DFT results

N vacancy with added F near the interface of pseudomorphic Al0.25Ga0.75N on GaN(0001), depth 1.6 Å in the GaN, Ga-polar (0001) face against Al0.25Ga0.75N, interface 1 by HISS (remark: one site in one model; the same calculation in HSE06 missed its lab check) -> Fermi level position above the GaN VBM where the stable charge state changes between +2 and 0 3.16 eV
an N vacancy near the interface of Si3N4 on the polar faces of GaN, 5.5 Å into the amorphous Si3N4 from interface 1, the Ga face, (0001), of GaN against Si3N4, at a site bonded to 3 Si by r2SCAN (remark: one site in one model; a metastable level in HSE06; includes a wider rearrangement of the stack; the defect moves or rebonds away from this site; not converged with the cell's size; the same calculation in HSE06 missed its lab check) -> Fermi level position above the GaN VBM where the stable charge state changes between 0 and -1 1.28 eV
O vacancy with added H near the interface of SiO2 on the polar faces of GaN, amorphous SiO2 on GaN(0001) (Ga face), interface no. 1, 0.7 Å from the interface into the SiO2 by HSE06 (remark: one site in one model; the passivant doesn't stay bonded at the defect; this method missed its lab check) -> Fermi level position above the GaN VBM where the stable charge state changes between +3 and +1 1.05 eV
an N vacancy near the interface of Al2O3 on GaN(0001), 3.5 Å into the GaN from interface 2, the N face, (000-1), of GaN against Al2O3, at a site bonded to 4 Ga by TASK (remark: one site in one model; the same calculation in HSE06 missed its lab check) -> Fermi level position above the GaN VBM where the stable charge state changes between +1 and -1 2.64 eV
N dangling bond (backed by three Ga) with added H near the interface of Al2SiO5 on GaN(0001), depth 1.2 Å in the GaN, N-polar (000-1) face against Al2SiO5, interface 2 by HSE06 (remark: one site in one model; a lower structure may be missing; this method missed its lab check) -> Fermi level position above the GaN VBM where the stable charge state changes between +2 and +1 0.18 eV, Fermi level position above the GaN VBM where the stable charge state changes between +1 and 0 0.81 eV
gallium vacancy near the heterointerface of pseudomorphic Al0.5Ga0.5N grown on GaN(0001), 6.0 Å inside Al0.5Ga0.5N, measured from interface 2 with the N-polar (000-1) face of GaN, bonded to 4 N by TASK (remark: one site in one model; one charge is only metastable; the defect moves or rebonds away from this site; a broken-symmetry spin state; the same calculation in HSE06 missed its lab check) -> Fermi level position above the GaN VBM where the stable charge state changes between +2 and +1 -0.82 eV